| Crystal | System | Method | Remark | xx component of the bulk stress tensor at equal strain (x along the 5.32 Å in-plane cell vector, positive for tension) [GPa] | in-plane σ_bulk perpendicular to the 5.32 Å cell edge at the same strain (σ > 0 in tension) [GPa] | σ12 magnitude for bulk material strained to match the film (axis 1 along the 5.32 Å cell edge, axis 2 in-plane) [GPa] | Tensile surface stress along the 5.32 Å in-plane lattice vector (compression negative) [N/m] | in-plane surface stress normal to the 5.32 Å lattice vector (positive = tensile) [N/m] | Magnitude of the surface shear stress along the 5.32 Å cell edge [N/m] |
|---|---|---|---|---|---|---|---|---|---|
| a free-standing (110) film of 8 cation layers cut from cubic (fluorite, Fm-3m) CeO2 | at -2% biaxial strain, bare | r2SCAN+rVV10 | not checked against measurements | -7.64 | -4.99 | 0.02 | -0.06 | 3.64 | 0.01 |